Computed values

| formula | symmetry | case | method | result |
|---|---|---|---|---|
| (110) Hf₅Ru₄Zn surface | P4/mmm, No. 123 | thickness t = 9.1 Å | DFT-PBEsol | surface energy 2.33 J/m² |
| (100) FrLiPo surface | P4/nmm, No. 129 | thickness t = 7.7 Å | DFT-PBEsol | ionization energy 3.91 eV |